Calculated properties

When Er on Ge's site in diamond-cubic Ge (Fd-3m) (charge +1, Er relaxed off the site) is calculated with r²SCAN (remark: rough, as its electronic state depends on the k-points; sensitive to a small gap between the defect's levels; its structure depends on the supercell's size), the k_stretch(Er–Ge) for the 2 nearest Ge neighbouring Er or its starting site is 6.5 eV/Å² and the Er–Ge bond-stretching force constant (3rd to 4th closest Ge atoms among the neighbours of Er and of its original site) is 5.2 eV/Å².